amorphous InGaZnO₄ with a low mass density of 5.24 g cm⁻³, Zn atom (bonded to 3 O and 1 H; to 4 O without the defect; 2.02 Å from the defect) at an O vacancy holding two H (charge +2; as one H on metal and a hydroxyl; the missing O was bonded to 2 Ga and 1 Zn; nearest metals Ga at 1.8 Å, Zn at 2.0 Å, Ga at 2.7 Å, Zn at 3.1 Å and Zn at 3.6 Å) by r²SCAN (remark: such values missed their lab check; a learned potential made the glass) → C_Q(⁶⁷Zn) 39.8 MHz, electric field gradient asymmetry parameter 0.48